{"compound": "gallium at the Σ9 (114)[1-10] symmetric tilt grain boundary in bcc molybdenum", "system": "one solute atom per 0.84 nm²", "method": "r2SCAN", "remark": "only its sign was checked against measurements", "Rice-Wang change in cleavage work per impurity atom (negative when embrittling), impurity at its minimum-energy site on either cleaved surface [eV]": -1.11, "areal change in separation energy caused by the solute, for the most favorable site on either fracture surface [J/m^2]": -0.21}
{"compound": "RhF3 adsorbed on (110)-oriented, Al/Rh-terminated RhAl after prior adsorption of 3.0 Cl atoms per nm²", "system": "1.01 nm² cell", "method": "optB88-vdW//rev-vdW-DF2", "remark": "the same calculation in rev-vdW-DF2 missed its lab check on clean surfaces", "energy of adsorption (negative = exothermic) [eV]": -5.99}
{"compound": "OH-terminated amorphous Ta2O5 (4.7 OH/nm²)", "system": "reaction O-H* + O-HfCl3* → (O)2HfCl2* + HCl (later ligand exchange; following O-H* + HfCl4 → O-HfCl3* + HCl; the grafted Hf is bonded to two O and one OH of the surface), 1.27 nm² cell", "method": "rev-vdW-DF2//r2SCAN+rVV10", "remark": "not checked against measurements; may be largely strain; one patch of a glass that a learned potential made", "E_rxn to fully separated products [eV]": 0.96, "reaction energy with products still adsorbed [eV]": 0.73, "ΔE_des of the gaseous product [eV]": 0.23}
{"compound": "gaseous Zr(SiMe3)(OMe)3", "system": "name: trimethoxo(trimethylsilyl)zirconium", "method": "r2SCAN-D4//ωB97X-D3(BJ)", "remark": "not checked against measurements; the ion is at best metastable", "vertical detachment energy of the anion [eV]": 0.85}
{"compound": "diamond(111):H with one H bonded to every top-layer C", "system": "surface C atom (bonded to 3 C, and to O of the adsorbate; level with the adsorbate-free surface's top heavy atom) beside reacted atomic O (turned into OH (with H from the slab, on C)), coverage 1.14 per nm²", "method": "PBEsol ΔSCF on r2SCAN+rVV10 geometries", "remark": "other products may be lower", "C 1s binding energy (referenced to the vacuum level of the adsorbate-free surface, calibrated to one measured line) [eV]": 289.90, "C 1s binding energy shift relative to the substrate peak [eV]": 1.53}
{"compound": "reaction Rh(acac)(cod)* → Rh(cyclo[CH2CH2CHCHCH2CHCHCH])(acac)* + H* on Rh(111) precovered with 5.7 CO per nm²", "system": "1.57 nm² cell, acac: acetylacetonate, cod: 1,5-cyclooctadiene", "method": "optB88-vdW//rev-vdW-DF2", "remark": "the same calculation in rev-vdW-DF2 missed its lab check on clean surfaces' barriers; any barrier to entering the layer is left out", "transition-state energy relative to the gas-phase reactant [eV]": -2.22}
{"compound": "MoI4 adsorbed on Si-terminated tetragonal MoSi2(112) precovered with 6.5 CH3 per nm²", "system": "1.24 nm² cell", "method": "RPBE//rev-vdW-DF2", "remark": "the same calculation in rev-vdW-DF2 missed its lab check on clean surfaces; the surface itself rearranges; an adsorbed state may be short-lived; it may split as it lands; the layer has a lower arrangement that the search missed; may include a further rebuilding of the surface; it binds differently on the clean surface", "change in adsorption energy relative to the clean surface (positive = weaker binding) [eV]": 1.84}
{"compound": "Fe_2 on Si(111) terminated with 1 ML CH3, counted as one CH3 per top Si atom", "system": "lowest form found, unreacted with the surface", "method": "PBEsol", "remark": "the same calculation in r2SCAN+rVV10 missed its lab check; an atom lies within the surface; the lowest form lies wholly beneath the top layer; the flat form isn't level", "E_f/atom, referenced to the bulk metal [eV]": 1.21, "energy released per atom on forming the adsorbed cluster from free gas-phase atoms (positive if exothermic) [eV]": 4.45}
{"compound": "amorphous ternary oxide containing indium and zinc in a mole ratio of 1 to 2", "system": "In atom (bonded to 5 O; to 6 O without the defect; 3.26 Å from the defect) at interstitial H (charge +1; as a hydroxyl; nearest metals Zn at 2.3 Å, In at 2.7 Å, Zn at 2.8 Å, In at 2.9 Å and Zn at 3.0 Å)", "method": "r2SCAN", "remark": "not checked against measurements; a learned potential made the glass; includes a lasting rearrangement of the glass; without the cell's charged background, about 0.2 eV higher per unit of positive charge; with the core hole its sign may differ", "initial-state ΔBE(In 1s) vs. the In mean in the defect-free film [eV]": 0.03, "change in the atom's initial-state In 1s binding energy on introducing the defect [eV]": -0.01}
{"compound": "wurtzite GaN", "space_group": "P63mc", "system": "Li on Ga's site next to interstitial F, net spin 1 μB at charge -2 and 0 μB at charge -3", "method": "r2SCAN", "remark": "the pair isn't bound at some charges; this method missed its lab check", "triple acceptor level (-2/-3) above E_v [eV]": 1.84, "triple acceptor level (-2/-3) below E_c [eV]": 0.52}
{"compound": "amorphous ternary oxide containing gallium and zinc in a mole ratio of 2 to 1", "system": "O atom (bonded to 3 Ga; to 3 Ga and 1 Zn without the defect; 2.96 Å from the defect) at interstitial H (charge +1; as a hydroxyl; nearest metals Ga at 2.3 Å, Ga at 2.4 Å, Ga at 2.6 Å, Ga at 3.3 Å and Ga at 3.3 Å)", "method": "r2SCAN", "remark": "such values missed their lab check; a learned potential made the glass", "¹⁷O quadrupole coupling constant (C_Q) [MHz]": 5.32, "asymmetry parameter of the nuclear quadrupole interaction": 0.54}
{"compound": "rutile GeO2", "space_group": "P42/mnm", "system": "cobalt dopant on a germanium site (CoGe), charge -2, spin 3/2, about D2h symmetry, nucleus: O with 3 Ge at 1.87 to 1.90 Å, 4.46 Å from the atom with the most spin, mean of 8 alike", "method": "r2SCAN on HSE06 geometries", "¹⁷O C_Q [MHz]": 7.90, "∫(ρ↑ − ρ↓) dV over the atom's Voronoi cell [electrons]": 0.002}
{"compound": "single C atom inserted into amorphous Ta36Si14N50", "system": "mean over cells, without zero-point energy", "method": "RPBE on rescaled r2SCAN geometries", "remark": "not checked against measurements; a cell of the glass isn't fully settled; a most stable site has a host atom moved to another place, and a lower one may have been missed; a learned potential made the glass", "E_sol per atom at the most stable site, diamond reference [eV]": -0.09}
{"compound": "gas-phase protolysis RuCp2 + HBr → RuCpBr + CpH", "method": "ωB97M-V//ωB97X-D3(BJ)", "remark": "this method missed its lab check on transition metals' reaction enthalpies", "298 K reaction enthalpy [kJ/mol]": 181.5, "Δ_rG(100 °C, 1 bar) [kJ/mol]": 151.9, "Δ_rG(200 °C, 1 bar) [kJ/mol]": 144.6, "Δ_rG(300 °C, 1 bar) [kJ/mol]": 137.5, "Δ_rG(400 °C, 1 bar) [kJ/mol]": 130.7}
{"compound": "MgO", "system": "germanium dopant on a magnesium site (GeMg), net spin 0 μB at charge +2 and 1 μB at charge +1", "method": "HISS", "remark": "one charge is never the lowest (negative U); from an extrapolated curve; such values missed their lab check", "Franck–Condon relaxation energy in charge state +1 after a vertical transition from charge state +2 [eV]": 2.20, "Huang–Rhys factor for lattice relaxation after the charge-state change +2 → +1, evaluated in charge state +1": 33}
{"compound": "clean Ta(110)", "system": "O atom (bonded to 3 Ta of the surface) of adsorbed atomic O, coverage 0.81 per nm²", "method": "RPBE ΔSCF on r2SCAN+rVV10 geometries", "remark": "not checked against measurements", "shift in O 1s core ionisation energy (binding energy plus adsorbate-free surface work function) relative to oxygen attached to 2 H in H2O gas [eV]": -4.61}